DFT results

Q: What does HSE06 give for ordered ThHf<sub>0.5</sub>Zr<sub>1.5</sub>Se<sub>3</sub>S<sub>3</sub> (space group P-1, #2)?
A: The calculated minimum vertical gap between the valence and conduction bands is 1.41 eV and the calculated electronic band gap E<sub>g</sub> with SOC included is 1.18 eV.

When In2S3 (β, I41/amd) is measured, the smallest direct gap is 2.03 eV (300 K, optical).
Q: What does r²SCAN+rVV10 give for indium sulfide (In<sub>2</sub>S<sub>3</sub>) (space group P3m1, #156) (spin-restricted)?
A: The calculated minimum vertical gap between the valence and conduction bands is 1.31 eV.